Calculated properties

When Ca5Mn4O9 in Cm is calculated with r2SCAN+U shifted to the HSE06 gap, the long-wavelength limit of the optical refractive index n∞ is 1.93, the ε∞ is 3.73, the n at 589 nm is 1.97, the zero-frequency electronic birefringence Δn(0) is 0.011, the birefringence value (Δn) at λ = 589 nm is 0.012 and the Abbe value is 34. When C7H7BrOS in P212121 is calculated with r2SCAN+rVV10 shifted to the HSE06 gap, the long-wavelength limit of the optical refractive index n∞ is 1.77, the ε∞ is 3.14, the n at 589 nm is 1.82, the zero-frequency electronic birefringence Δn(0) is 0.351, the birefringence value (Δn) at λ = 589 nm is 0.394 and the Abbe value is 25. When Ho2Li3Se6Tb in C2/m is calculated with r2SCAN shifted to the HSE06 gap, the long-wavelength limit of the optical refractive index n∞ is 2.47, the ε∞ is 6.10, the n at 589 nm is 2.64, the zero-frequency electronic birefringence Δn(0) is 0.109, the birefringence value (Δn) at λ = 589 nm is 0.150 and the photon energy hν at the 1 per micron onset of direct absorption is 3.51 eV. We ran r2SCAN shifted to the HSE06 gap + SOC on Br6PbSe in R-3 and found that its long-wavelength limit of the optical refractive index n∞ is 2.79, its ε∞ is 7.80, its n at 589 nm is 3.62, its zero-frequency electronic birefringence Δn(0) is 0.025, its birefringence value (Δn) at λ = 589 nm is 0.115 and its photon energy hν at the 1 per micron onset of direct absorption is 1.67 eV. We ran r2SCAN+U shifted to the HSE06 gap on Ag2F7FeNi in Imma and found that its long-wavelength limit of the optical refractive index n∞ is 1.66, its ε∞ is 2.76, its n at 589 nm is 1.70, its zero-frequency electronic birefringence Δn(0) is 0.036, its birefringence value (Δn) at λ = 589 nm is 0.049 and its photon energy hν at the 1 per micron onset of direct absorption is 2.66 eV. We ran r2SCAN shifted to the HSE06 gap on Ca3NS in C2/c and found that its long-wavelength limit of the optical refractive index n∞ is 2.59, its ε∞ is 6.72, its n at 589 nm is 2.48, its zero-frequency electronic birefringence Δn(0) is 0.163, its birefringence value (Δn) at λ = 589 nm is 0.551 and its photon energy hν at the 1 per micron onset of direct absorption is 1.08 eV. We ran r2SCAN+rVV10 shifted to the HSE06 gap on InSe2V in Cm and found that its long-wavelength limit of the optical refractive index n∞ is 4.17, its ε∞ is 17.4, its n at 589 nm is 3.79, its zero-frequency electronic birefringence Δn(0) is 0.485, its birefringence value (Δn) at λ = 589 nm is 0.240 and its photon energy hν at the 1 per micron onset of direct absorption is 0.64 eV. When CrF3H3N in Aem2 is calculated with r2SCAN+U+rVV10 shifted to the HSE06 gap, the long-wavelength limit of the optical refractive index n∞ is 1.56, the ε∞ is 2.44, the n at 589 nm is 1.58, the zero-frequency electronic birefringence Δn(0) is 0.049, the birefringence value (Δn) at λ = 589 nm is 0.053 and the Abbe value is 60.